Simulation summary

formula	space group	system	method	density of states within about 0.4 eV of the Fermi energy [states/eV per atom]	net spin magnetisation per cell [Bohr magnetons]	max. atomic spin moment m_s [Bohr magnetons]
ScS	#194	Ti on the Sc site, on 1 of 18 sublattice sites	DFT (LDA)	0.623	0.002	0.001